Crystal  Space group  Case  Theory  Electronic density of states near the Fermi level (within about 0.2 eV) [states/eV per atom]
(11-20) SrCu2Ga surface  R-3m, #166  8.5 Å film  revPBE+D3(BJ)  0.665